Computed values

Q: What does r²SCAN+rVV10 with HSE06 band edges give for Ta on Sb's site in rhombohedral Sb2Te3 in R-3m (remark: an unsure finite-size correction; spin-orbit coupling matters here, and is left out; less sure for a partly filled d or f shell; a charge may not be stable; this method missed its lab check)?
A: The transition level above valence band (+2/+1) is 0.30 eV, the transition level below conduction band (+2/+1) is 0.13 eV, the transition level above valence band (+1/0) is 0.43 eV and the transition level below conduction band (+1/0) is 0.01 eV.

Q: What does r²SCAN with HSE06 band edges give for F on As's site in zinc-blende GaAs in F-43m (remark: spin-orbit coupling matters here, and is left out)?
A: The transition level above valence band (+2/0) is 0.45 eV and the transition level below conduction band (+2/0) is 0.91 eV.

Q: What does dielectric-dependent range-separated hybrid r²SCAN give for a vacancy–adatom pair (V_Mo with an adjacent H adatom) in isolated single-layer 2H-MoSe2 (remark: such values missed their lab check)?
A: The transition level above valence band (+1/0) is 0.47 eV, the transition level below conduction band (+1/0) is 1.97 eV, the transition level relative to the vacuum level (+1/0) is -5.52 eV, the transition level above valence band (0/-1) is 1.36 eV, the transition level below conduction band (0/-1) is 1.07 eV and the transition level relative to the vacuum level (0/-1) is -4.62 eV.

Task: estimate the r²SCAN+rVV10 result for interstitial iron within the layer of free-standing single-layer 2H-MoS2 (remark: the same atoms are lower as another defect; such values missed their lab check).
Answer: transition level above valence band (+2/+1) -0.50 eV, transition level below conduction band (+2/+1) 2.27 eV, transition level relative to the vacuum level (+2/+1) -6.66 eV, transition level above valence band (+1/0) 0.80 eV, transition level below conduction band (+1/0) 0.97 eV and transition level relative to the vacuum level (+1/0) -5.36 eV

Task: estimate the DD-RSH-CAM result for Sn on the Al site (SnAl) in Al3 N4 Y1 in Cm, no. 8 (alloy with ordered site occupancy, 2a crystallographic site with 4 adjacent nitrogen atoms, 1.96 Å away on average) (remark: this method missed its lab check).
Answer: transition level above valence band (+1/-1) 3.30 eV and transition level below conduction band (+1/-1) 0.97 eV

Q: What does HSE06 hybrid DFT give for an In-site vacancy (VIn) in CuAu-type InGaAs2 (ordered phase of the alloy, minimum-energy defect configuration at each q) (remark: not checked against measurements)?
A: The transition level above valence band (-1/-2) is 0.46 eV, the pressure coefficient of the transition level's height above the valence band (-1/-2) is 3 meV/GPa and the pressure coefficient of the transition level's depth below the conduction band (-1/-2) is 101 meV/GPa.

Q: What does DD-r²SCAN give for a C interstitial adjacent to a C interstitial (C_i–C_i) in C in Fd-3m, no. 227 (ground-state structure at each charge state q)?
A: The transition level above valence band (+1/0) is 0.35 eV, the pressure coefficient of the transition level's height above the valence band (+1/0) is 2 meV/GPa and the pressure coefficient of the transition level's depth below the conduction band (+1/0) is 4 meV/GPa.

Task: estimate the r²SCAN with HSE06 band edges result for C on the Ga site (CGa) in Ga1 P1 (remark: not converged with the cell's size; a charge may not be stable; this method missed its lab check).
Answer: transition level above valence band (-1/-2) 2.22 eV and transition level below conduction band (-1/-2) 0.04 eV

Task: estimate the HSE06 hybrid DFT result for W at an interstitial site (W_i) in zircon-type ZrSiO4 (remark: a lower state may be missing; spin-orbit coupling matters here, and is left out; less sure for a partly filled d or f shell; the carriers may be the host's own; a charge may not be stable; the host's gap may be too narrow; this method missed its lab check).
Answer: transition level above valence band (-2/-4) 5.99 eV and transition level below conduction band (-2/-4) 0.46 eV

Task: estimate the r²SCAN with HSE06 band edges + a hydrogenic model with r²SCAN's band mass result for Al on the Si site (AlSi) in 3C-SiC in F-43m, no. 216 (remark: this method missed its lab check).
Answer: transition level above valence band (0/-1) 0.18 eV and transition level below conduction band (0/-1) 2.05 eV
As measured, SiC (3C, F-43m) has a defect level above the valence band of 270 meV, or 0.27 eV (for Al, 300 K, acceptor, shallowest reported) and a defect level above the valence band of 200 meV, or 0.2 eV (for Al, acceptor, approximate value, Hall effect).

Q: What does DD-RSH-CAM give for P at an interstitial site (P_i) in hawleyite (CdS) (remark: a lower state may be missing; a charge may not be stable; this method missed its lab check)?
A: The transition level above valence band (+3/+2) is 1.18 eV, the transition level below conduction band (+3/+2) is 1.50 eV, the transition level above valence band (+2/+1) is 1.27 eV and the transition level below conduction band (+2/+1) is 1.41 eV.

Q: What does rev-vdW-DF2 give for a single Zr-for-Cl substitution in a free-standing monolayer of beta-ZrNCl (remark: depends on the cell's size; a carrier spreads over the cell; such values missed their lab check)?
A: The transition level above valence band (+2/+1) is 0.92 eV, the transition level below conduction band (+2/+1) is 0.99 eV and the transition level relative to the vacuum level (+2/+1) is -5.96 eV.

Task: estimate the PBEsol on r²SCAN geometries result for interstitial Tl in organosilicate glass (SiCOH) with a CH3/Si ratio of 2/3 (mean over the most stable site of each cell) (remark: not checked against measurements; the glass is a bond-switching model; charge or spin leaves the guest in some cells; inside a band).
Answer: transition level above valence band (+2/+1) -1.44 eV

Q: What does DD-RSH-CAM give for Sr on the Ga site (SrGa) in β-Ga2O3 (Wyckoff position 4i, 6-fold coordinated by O, average bond length 2.00 Å) (remark: a lower state may be missing; the carriers may be the host's own; a charge may not be stable; the host's gap may be too wide; this method missed its lab check)?
A: The transition level above valence band (+1/0) is 1.25 eV and the transition level below conduction band (+1/0) is 4.49 eV.

Task: estimate the r²SCAN with HSE06 band edges result for Ir on the Ge site (IrGe) in Ge1 Si3 in P-4m2, no. 115 (atomically ordered alloy) (remark: spin-orbit coupling matters here, and is left out; less sure for a partly filled d or f shell; this method missed its lab check).
Answer: transition level above valence band (+1/0) 0.50 eV and transition level below conduction band (+1/0) 0.42 eV

Task: estimate the r²SCAN+rVV10 with HSE06 band edges result for Ru on W's site in 2H-WS2 in P63/mmc (remark: less sure for a partly filled d or f shell; a lower state may be missing).
Answer: transition level above valence band (0/-1) 1.34 eV and transition level below conduction band (0/-1) 0.24 eV